First-principles data

Q: What does PBEsol give for InAl2P2As [P3m1]?
A: The harmonic mean of the directional hole effective masses is 0.250 m_0.

Q: What does optB88-vdW give for Al3PAs2 [I-4m2] (remark: doubtful)?
A: The CBM effective mass is 0.36 m_0.

Q: What does r2SCAN+D3(BJ) give for SnMoO5 [Amm2] (external pressure of 15 GPa) (remark: doubtful)?
A: The electronic DOS in a window of about ±0.2 eV centered on the Fermi energy is 0.120 states/eV per atom.

Q: What does PBE give for CaCoSb [Pmc21]?
A: The V/N is 21 A^3/atom.

Task: estimate the GLLB-SC result for ordered AlP0.5Sb0.5 [R3m].
Answer: computed minimum direct band gap 1.240 eV

Q: What does PBEsol give for Ca2HfGeO6 [P4/mmm]?
A: The CBM effective mass is 0.35 m_0.

Task: estimate the PBE result for MoCrSe6 [Fm-3m].
Answer: electronic DOS in a window of about ±0.2 eV centered on the Fermi energy 1.007 states/eV per atom, degree of spin polarisation around EF 24.76 % and maximum local spin moment 2.009 μB

Q: What does LDA give for cubic SrNbO3 ([110] axis strained uniaxially by -1%)?
A: The electronic DOS in a window of about ±0.2 eV centered on the Fermi energy is 0.225 states/eV per atom, the total energy per atom referenced to zero strain is 0.728 meV atom⁻¹ and the uniaxial stress σ (positive in tension) is -1.927 GPa.

Q: What does PBE+D3(BJ) give for SnPtS2Se2 [P3m1]?
A: The V/N is 22 A^3/atom.

Q: What does WC give for Au5As [R32]?
A: The computed electronic band gap is 0.0 eV.

Task: estimate the PET-OMat-S (machine-learned potential) result for Ti3C2Cr [P63/mmc].
Answer: GH 95.71 GPa, E_Hill 249.9 GPa, elastic stiffness c11 358.8 GPa, elastic stiffness c12 136.7 GPa, elastic stiffness c13 141.5 GPa and elastic stiffness c33 372.1 GPa

Task: estimate the GFN1-xTB (tight binding) result for ReRu9 [P-6m2].
Answer: V/N 14 A^3/atom

Q: What does PBEsol give for In5ScN6 [Cm]?
A: The ρ_calc is 6.411 g cm⁻³, the nearest-neighbor distance averaged over all atoms is 2.131 Å, the cell parameter a is 12.84 Å, the b is 3.528 Å, the c-axis lattice parameter is 8.303 Å and the lattice parameter β (conventional cell) is 104.5 degrees.

Q: What does MACE-MPA-0 (machine-learned potential) give for Fe3GaO6 [R3] (+1% biaxial strain in the (0001) plane)?
A: The total energy per atom referenced to zero strain is 1.950 meV atom⁻¹ and the mean in-plane stress σ∥ (positive = tensile) is 2.976 GPa.

Q: What does r2SCAN give for Ge2ZrNbO6 [Pmm2]?
A: The V/N is 14 A^3/atom.

Q: What does PET-OMat-S (machine-learned potential) give for Cu2MgWO6 [R3] (remark: without LO-TO splitting)?
A: The maximum zone-center phonon frequency (no LO-TO splitting) is 739 cm-1.

Q: What does revPBE give for ordered Fe2As0.5P0.5 [P4mm] (under biaxial strain of -1.2% in the (001) plane)?
A: The electronic DOS in a window of about ±0.4 eV centered on the Fermi energy is 0.963 states/eV per atom and the maximum local spin moment is 1.847 μB.

Q: What does PBE+D3(BJ) give for WMo3Te8 [Pm] (at 8 GPa)?
A: The V/N is 22 A^3/atom.

Task: estimate the PBE result for rhombohedral BaTiO3 [R3m] ([0001] axis strained uniaxially by +1.6%) (remark: doubtful).
Answer: harmonic mean of the directional hole effective masses 2.057 m_0

Q: What does r2SCAN give for ZrGe2O6 [C222]?
A: The V/N is 20 A^3/atom.

Task: estimate the PBEsol result for PbZrO3 [Pnma] ([010] axis strained uniaxially by +3%).
Answer: total energy per atom referenced to zero strain 6.598 meV atom⁻¹ and uniaxial stress σ (positive in tension) 5.206 GPa

Task: estimate the LDA result for GaSb (under biaxial strain of +0.8% in the (110) plane).
Answer: ρ_calc 5.660 g cm⁻³, nearest-neighbor distance averaged over all atoms 2.629 Å, minimum first-shell distance around Sb 2.629 Å, maximum first-shell Sb–neighbour separation r_max 2.637 Å and out-of-plane strain ε⊥ for the (110) orientation -0.436 %
Experimentally, unstrained GaSb (F-43m) has a density of 5.619 g/cm³ (single crystal, 293 K).

Q: What does LDA give for ZrPtS4 [P2/m]?
A: The harmonic mean of the directional hole effective masses is 0.509 m_0.

Task: estimate the PET-OMat-S (machine-learned potential) result for Mg3NAs [Pnma].
Answer: formation energy -0.8 eV per atom